formula & symmetry & system & functional & remark & E$_{form}$ [eV per atom] \\
\hline
C1 In2 Sr4 & I4$_1$/amd & - & r2SCAN & - & -0.15 \\
Au3 Ni5 Sn4 Zr4 & P$\bar{4}$3m & - & vdW-DF2 & - & -0.26 \\
Ca1 Cd1 O6 S1 Zn1 & R3 & - & r2SCAN & - & -1.57 \\
PdGeS & Pca21 & - & PET-MAD-S 1.6 (machine-learned potential) & - & -0.50 \\
ordered Ta$_{0.375}$Nb$_{0.625}$N & P$\bar{6}$m2 & P$\bar{6}$m2 atomic arrangement with 19% mixed pairs & LDA & doubtful: it includes the strain energy of another functional's geometry & -1.56 \\
La3 O3 Se1 & R$\bar{3}$ & - & SevenNet-l3i5 (machine-learned potential) & - & -3.07 \\
Mn4 W1 Zr1 & F$\bar{4}$3m & - & SevenNet-l3i5 (machine-learned potential) & - & -0.11 \\
Ru1 Si1 Ta1 & Pnma & - & r2SCAN & - & -0.70 \\
Er1 H1 O1 & F$\bar{4}$3m & - & MACE-MPA-0 (machine-learned potential) & - & -2.41 \\
D022 niobium trialuminide & I4/mmm & - & PBEsol & - & -0.43 \\
Co5 Nb4 Ni3 & Pm & - & SevenNet-0 (machine-learned potential) & - & -0.19 \\
Mo1 Ru5 & Cmmm & - & SOGGA & doubtful: it includes the strain energy of another functional's geometry & 0.07 \\
Cl6 Cs1 I1 & R$\bar{3}$ & - & PET-MAD-S 1.6 (machine-learned potential) & - & -0.83 \\
Na1 S1 Se1 Y1 & R3m & - & optB88-vdW & doubtful: it includes the strain energy of another functional's geometry & -2.05 \\
Co6 Mo1 Nb1 & P4/mmm & - & OFR2 & doubtful: it includes the strain energy of another functional's geometry & -0.04 \\
Ag3 Ni2 & I4/mmm & - & LDA & doubtful: it includes the strain energy of another functional's geometry & 0.16 \\
ordered La$_4$AlSbSe$_{0.5}$S$_{1.5}$ & C2/m & - & SG4 & doubtful: it includes the strain energy of another functional's geometry & -1.32 \\
As1 Co5 Ga1 & P4/mmm & - & PBEsol & doubtful: it relaxed to a cell whose proportions differ from the given one's by over 8% & -0.03 \\
Mg4 N1 Sb2 & I4/mmm & - & PBEsol & - & -0.53 \\
S4 Sc5 Si1 & I4/m & - & r2SCAN & - & -1.89 \\
Al2 Ta1 & Pnma & - & PBEsol & - & -0.27 \\
Ba2 O12 Pd2 Se1 Te1 & C2 & - & HSE06 & - & -1.26 \\
Ca3 Se4 Sn1 & P4/mmm & - & r2SCAN & - & -1.83 \\
As2 Cs1 Mg4 P1 & P4/mmm & - & HSE06 & - & -0.77 \\
Au3 Pt4 & R3 & - & r2SCAN & - & 0.05 \\
Ba2 F6 Ni1 & P$\bar{3}$m1 & - & PBEsol & - & -3.15 \\
Sc2Zn3Si & Fmmm & - & PET-OMAD-S (machine-learned potential) & - & -0.51 \\
Ca1 Mg1 P4 Pb2 & I$\bar{4}$ & - & WC & doubtful: it includes the strain energy of another functional's geometry & -0.15 \\
Ag1 Cs2 F6 Na1 & Fm$\bar{3}$m & - & PBEsol & - & -2.12 \\
Co1 O8 Ti4 & C2/m & - & PBEsol & - & -2.66 \\
RbLiGeF6 & P312 & - & HSE06 & - & -2.88 \\
ordered BaCd$_2$Si$_{1.5}$Ge$_{0.5}$O$_7$ & Pm & - & r2SCAN & - & -2.40 \\